DFT results

GaSeCl (Pnnm, no. 58)
functional: DD-RSH-CAM with spin-orbit coupling
calculated DD-RSH-CAM minimum direct gap minus fundamental gap: 0.00 eV

CaGa2I4 (Cmmm)
functional: DD-RSH-CAM with spin-orbit coupling
calculated DD-RSH-CAM minimum direct gap minus fundamental gap: 0.05 eV